Computed values

When the band of the rock of CH3 bonded to N (mixed with the rock of CH3 bonded to C; the lower in wavenumber of 2 such; 4 modes per cell) at the reacting site after the step O-H* + O-Hf(NEtMe)3* → (O)2Hf(NEtMe)2* + HNEtMe (earlier: Hf(NEtMe)4 binds at O-H and loses NEtMe as HNEtMe) on amorphous SiO2 with 4.1 OH per nm² (1.5 nm² cell) is calculated with r²SCAN+rVV10 (remark: such values missed their lab check in r2SCAN+rVV10; one small patch, and a learned potential made the glass; the product may have lower forms), the vibrational wavenumber (harmonic, probing field normal to the surface) is 1117 cm-1 and the band position (harmonic, electric vector parallel to the surface) is 1111 cm-1.